crystal, symmetry, case, method, n-type PF_max [μW/(cm K²)]
hexagonal AlTe, #194, carriers: electrons, "a model fitted to full electron-phonon transport (PBEsol, on bands fitted to HSE06's, with spin-orbit coupling)", 19